Simulation summary

Bi3InSe6 (P21/m) by r2SCAN+rVV10 → cell volume per atom 29.2 A^3/atom